Computed values

Within r2SCAN+rVV10, a loss peak (mostly the O-H stretch of OH bonded to Si) in the infrared difference spectrum (after less before, reacting groups only, field normal to the surface, 20 cm-1 line width) of the step O-SiMe3* + BCl3 → O-BCl2* + SiMe3Cl (earlier: SiMe3(NMe2) binds at O-H and loses NMe2 as HNMe2) on hydroxylated (101) face of α-cristobalite SiO$_2$ with 4.9 OH nm⁻² present as single silanols (1.6 nm² supercell) (remark: such values missed their lab check in r2SCAN+rVV10; the product may have lower forms) is found to have a ν̃_harm of 3786 cm⁻¹.
A gain peak (mostly the antisymmetric deformation of CH3 bonded to C) in the infrared difference spectrum (after less before, reacting groups only, field normal to the surface, 20 cm-1 line width) of the step N-H* + Ru(EtCp)(dmpd) → N-Ru(EtCp)* + Hdmpd (dmpd = 2,4-dimethylpentadienyl) on β-Si3N4(0001) with 6.0 NH2 and 6.0 NH per nm² (1.5 nm² cell) was studied in r2SCAN+rVV10 (remark: such values missed their lab check in r2SCAN+rVV10; the product may have lower forms), where its ν̃_harm equals 1474 cm⁻¹.